Computed values

When triclinic VCrAlO7 (No. 1) is calculated with DFT-r2SCAN, the density ρ is 3.23 g/cm^3, the formation energy with respect to competing phases is 16 meV/atom and the cohesive energy of the solid is 5.53 eV/atom.
We ran r²SCAN+rVV10 on tetragonal Ru2LaAs2 (No. 139) and found that its density ρ is 8.67 g/cm^3, its formation energy with respect to competing phases is 6 meV/atom, its cohesive energy of the solid is 5.62 eV/atom and its Fermi-level density of states is 0.45 per eV per atom.
We ran DFT-r2SCAN on LuHS2 (P21/m) and found that its density ρ is 5.52 g/cm^3, its formation energy with respect to competing phases is 34 meV/atom and its cohesive energy of the solid is 4.63 eV/atom.
We ran DFT-r2SCAN on tetragonal Al2InLu2 (No. 127) and found that its density ρ is 7.78 g/cm^3, its formation energy with respect to competing phases is 45 meV/atom, its cohesive energy of the solid is 4.13 eV/atom and its Fermi-level density of states is 0.51 per eV per atom.
When Li4FeO5 (P-1) is calculated with DFT-r2SCAN, the density ρ is 3.28 g/cm^3, the formation energy with respect to competing phases is 66 meV/atom and the cohesive energy of the solid is 4.27 eV/atom.
When ZnCo4O5 (I-4m2) is calculated with r²SCAN+U, the density ρ is 5.34 g/cm^3 and the formation energy with respect to competing phases is 6 meV/atom.
When tetragonal Mn4CsN3 (No. 123) is calculated with DFT-r2SCAN, the density ρ is 5.41 g/cm^3, the formation energy with respect to competing phases is 163 meV/atom and the cohesive energy of the solid is 3.84 eV/atom.
We ran DFT-r2SCAN on orthorhombic BiAgNaO3 (No. 34) and found that its density ρ is 7.07 g/cm^3, its formation energy with respect to competing phases is 73 meV/atom and its cohesive energy of the solid is 3.47 eV/atom.